At the r2SCAN+rVV10 level, a surface O atom (bonded to 2 Hf, and to Co of the adsorbate; level with the adsorbate-free surface's top heavy atom) beside the adsorbed product of the step CCTBA → CO* + C11H10Co2O5* (CCTBA dissociates at its Co-C bond) on pristine monoclinic HfO2(-111) (adsorption density 0.76 nm⁻²) (remark: the product may have lower forms) shows a shortest bond length O-Hf of 2.05 Å, a longest bond length O-Hf of 2.06 Å and a bond length O-Co (to the adsorbate) of 2.01 Å.